Calculated properties

| crystal | functional | result |
|---|---|---|
| R-3m Sb(0001) on Fm-3m CdF2(111) | r2SCAN+rVV10 | shortest nearest-neighbor distance across the interface 2.88 angstrom; potential step due to the interface dipole -0.607 eV |
| ZrTe2 (0001) on SnO2 (110) | r2SCAN+rVV10 | shortest nearest-neighbor distance across the interface 2.97 angstrom; potential step due to the interface dipole -1.09 eV |
| PtCoO2 (01-12) on MgSb2O6 (001), lattice match 2 | r2SCAN+rVV10 | shortest nearest-neighbor distance across the interface 1.83 angstrom; potential step due to the interface dipole -0.932 eV |
| NaI (100) on BaAu2P4 (001), lattice match 2 | r2SCAN+rVV10 | shortest nearest-neighbor distance across the interface 3.01 angstrom |
| Al (111) on SnO2 (101) | r2SCAN+rVV10 | shortest nearest-neighbor distance across the interface 1.80 angstrom; potential step due to the interface dipole -1.63 eV |
| Mo2N (001) on Zn2SnO4 (001) [spinel (100)] | r2SCAN+rVV10 | shortest nearest-neighbor distance across the interface 2.10 angstrom; potential step due to the interface dipole 0.00975 eV |
| Au (111) on cubic C (110), lattice match 2 | r2SCAN+rVV10 | shortest nearest-neighbor distance across the interface 2.26 angstrom |
| hexagonal NbN (10-10) on Na2Te (111), lattice match 2 | r2SCAN+rVV10 | shortest nearest-neighbor distance across the interface 2.46 angstrom; potential step due to the interface dipole 1.25 eV |
| FeCo (110) on BaZrO3 (110), lattice match 2 | r2SCAN+rVV10 | shortest nearest-neighbor distance across the interface 2.11 angstrom; potential step due to the interface dipole 2.10 eV |
| TaAs (101) on BAs (111)B, lattice match 3 | r2SCAN+rVV10 | shortest nearest-neighbor distance across the interface 2.18 angstrom; potential step due to the interface dipole -0.0366 eV |
| NdMg2 (111) on CaMg2N2 (0001) | r2SCAN+rVV10 | shortest nearest-neighbor distance across the interface 2.29 angstrom; potential step due to the interface dipole 1.13 eV |
| BaMoO3 (100) on Si (100) | r2SCAN+rVV10 | shortest nearest-neighbor distance across the interface 2.44 angstrom; potential step due to the interface dipole -2.51 eV |
| Ir (111) on InN (0001)B, lattice match 2 | r2SCAN+rVV10 | shortest nearest-neighbor distance across the interface 2.07 angstrom; potential step due to the interface dipole 0.387 eV |
| Ta2B (001) on orthorhombic SrZrO3 (010) | r2SCAN+rVV10 | shortest nearest-neighbor distance across the interface 2.06 angstrom; potential step due to the interface dipole 2.34 eV |
| Fd-3m Ti2C(100) on Pm-3m BaZrO3(100) | r2SCAN+rVV10 | shortest nearest-neighbor distance across the interface 2.05 angstrom; potential step due to the interface dipole 1.57 eV |
| Y2C3 (100) on BaO (100) | r2SCAN+rVV10 | shortest nearest-neighbor distance across the interface 2.20 angstrom; potential step due to the interface dipole 2.03 eV |
| ScPt3 (100) on monoclinic HfO2 (111) | r2SCAN+rVV10 | shortest nearest-neighbor distance across the interface 2.00 angstrom; potential step due to the interface dipole 0.214 eV |
| Au (110) on ScF3 (110), lattice match 2 | r2SCAN+rVV10 | shortest nearest-neighbor distance across the interface 2.77 angstrom; potential step due to the interface dipole -1.47 eV |
| RuS2 (100) on rhombohedral LaAlO3 (01-12) | r2SCAN+rVV10 | shortest nearest-neighbor distance across the interface 2.53 angstrom |
| HfSi (210) on cubic C (100) | r2SCAN+rVV10 | shortest nearest-neighbor distance across the interface 1.96 angstrom; potential step due to the interface dipole -1.49 eV |
| MnGa (001) on BiOF (001), lattice match 2 | r2SCAN+rVV10 | shortest nearest-neighbor distance across the interface 2.05 angstrom |
| Mo2B (001) on Ge (100) | r2SCAN+rVV10 | shortest nearest-neighbor distance across the interface 2.64 angstrom; potential step due to the interface dipole 0.363 eV |
| Ti2GaN (10-10) on AlN (10-10) | r2SCAN+rVV10 | shortest nearest-neighbor distance across the interface 1.98 angstrom; potential step due to the interface dipole 0.206 eV |
| AcH2 (111) on LiCl (100), lattice match 2 | r2SCAN+rVV10 | shortest nearest-neighbor distance across the interface 2.00 angstrom; potential step due to the interface dipole 0.0692 eV |